Computed values

DFT (LDA) run on Co2Pd2Ni3 (space group Cm) finished: near-Fermi-level density of states (DOS, window half-width ≈ 0.2 eV) = 1.207 states/eV per atom, spin polarization ratio near the Fermi energy = -76.63 %, max. atomic spin moment ms = 1.816 Bohr magnetons
DFT-HSE06 run on MnFeNi4Ga2 (space group P4/mmm) finished: near-Fermi-level density of states (DOS, window half-width ≈ 0.2 eV) = 0.167 states/eV per atom, spin polarization ratio near the Fermi energy = 50.90 %, max. atomic spin moment ms = 3.905 Bohr magnetons
DFT-r2SCAN run on Ga4NP2Sb (space group P3m1) finished: near-Fermi-level density of states (DOS, window half-width ≈ 0.2 eV) = 0.107 states/eV per atom
DFT-r2SCAN run on Mg2Cu2Ga3 (space group C2/m) finished: near-Fermi-level density of states (DOS, window half-width ≈ 0.2 eV) = 0.251 states/eV per atom
r2SCAN+D3(BJ) run on WTa2S4Se2 (space group P3m1) finished: near-Fermi-level density of states (DOS, window half-width ≈ 0.2 eV) = 0.563 states/eV per atom
DFT-HSE06 run on Mo2GaC MAX phase, under uniaxial strain of -2.4% in the [0001] direction finished: near-Fermi-level density of states (DOS, window half-width ≈ 0.2 eV) = 0.418 states/eV per atom
DFT (LDA) run on HfPtSe4 (space group C2/m) finished: near-Fermi-level density of states (DOS, window half-width ≈ 0.2 eV) = 0.132 states/eV per atom
optB86b-vdW run on YbPd5Al2 (space group I4/mmm) (remark: doubtful) finished: near-Fermi-level density of states (DOS, window half-width ≈ 0.2 eV) = 0.348 states/eV per atom
BLYP run on W3Co2Cu3 (space group P-62m) finished: near-Fermi-level density of states (DOS, window half-width ≈ 0.2 eV) = 0.983 states/eV per atom
optB88-vdW run on Co4PtAl5 (space group P4/mmm), (001)-plane biaxial strain: -0.8% finished: near-Fermi-level density of states (DOS, window half-width ≈ 0.2 eV) = 0.322 states/eV per atom
HSE12s run on La2Sc4Sb2S (space group Cm) finished: near-Fermi-level density of states (DOS, window half-width ≈ 0.2 eV) = 0.716 states/eV per atom
vdW-DF-cx run on orthorhombic WP finished: near-Fermi-level density of states (DOS, window half-width ≈ 0.2 eV) = 0.397 states/eV per atom
DFT-HSE06 run on ZrCo4Cu (space group F-43m), magnetic configuration: parallel finished: near-Fermi-level density of states (DOS, window half-width ≈ 0.2 eV) = 0.461 states/eV per atom, spin polarization ratio near the Fermi energy = -15.97 %, max. atomic spin moment ms = 1.887 Bohr magnetons
DFT-r2SCAN run on PtCuAl (space group Imma), P = 2.5 GPa finished: near-Fermi-level density of states (DOS, window half-width ≈ 0.2 eV) = 0.362 states/eV per atom
HSE03 run on YNi2Mg3 (space group P6/mmm) finished: near-Fermi-level density of states (DOS, window half-width ≈ 0.2 eV) = 0.517 states/eV per atom
DFT (LDA) run on VRh3 (space group Pm-3m), (111)-plane biaxial strain: +2.4% finished: near-Fermi-level density of states (DOS, window half-width ≈ 0.2 eV) = 0.616 states/eV per atom, average band velocity magnitude at EF = 4.762 10⁵ m/s, strain energy per atom = 29.33 meV atom⁻¹, mean in-plane normal stress in the tension-positive convention = 14.31 GPa
DFT-r2SCAN run on Nb3B2 (space group P4/mbm) finished: near-Fermi-level density of states (DOS, window half-width ≈ 0.2 eV) = 0.249 states/eV per atom
TM run on HfZrPt2Pd4 (space group P4/mmm) finished: near-Fermi-level density of states (DOS, window half-width ≈ 0.2 eV) = 0.260 states/eV per atom
r2SCAN+SOC run on Mo2Mn (space group I4/mmm), in the Nb2Mn lattice finished: near-Fermi-level density of states (DOS, window half-width ≈ 0.2 eV) = 0.929 states/eV per atom, max. atomic spin moment ms = 3.477 Bohr magnetons, maximum absolute local orbital moment = 0.020 Bohr magnetons
optB88-vdW run on V3GaC (space group Cmcm), P = 1.5 GPa finished: near-Fermi-level density of states (DOS, window half-width ≈ 0.2 eV) = 0.625 states/eV per atom
DFT-r2SCAN run on LaSnAgN (space group Cmcm) finished: near-Fermi-level density of states (DOS, window half-width ≈ 0.2 eV) = 0.414 states/eV per atom
AM05 run on WC (space group P6_3/mmc), in the WN lattice finished: near-Fermi-level density of states (DOS, window half-width ≈ 0.2 eV) = 0.274 states/eV per atom
DFT-HSE06 run on MoPd4Ag (space group Pmmm) finished: near-Fermi-level density of states (DOS, window half-width ≈ 0.2 eV) = 0.394 states/eV per atom
DFT-HSE06 run on Ta2In3 (space group P4/m) finished: near-Fermi-level density of states (DOS, window half-width ≈ 0.2 eV) = 0.472 states/eV per atom, Voigt–Reuss–Hill shear modulus = 49.01 GPa, Hill Young's modulus EH = 130.2 GPa, second-order elastic constant C11 = 197.1 GPa, second-order elastic constant C12 = 99.60 GPa, second-order elastic constant C13 = 91.37 GPa